First-principles data

ScZrRuIr (space group F-43m), point defect Nb_Sc, 1 in 8 / BLYP / density of states within about 0.4 eV of the Fermi level: 0.599 states/eV per atom